Computed values

Compound & Symmetry & Method & Density [g/cm³] & Mean distance to the nearest neighbour [Å] & Lattice constant a [Å] & Lattice constant b [Å] & Lattice constant c [Å] & Mean distance from Te to its 6 nearest neighbours [Å] \\
\hline
SnGe2Te2Se & P1 & DFT (PBEsol) & 6.211 & 2.741 & 7.221 & 7.239 & 7.447 & 3.025 \\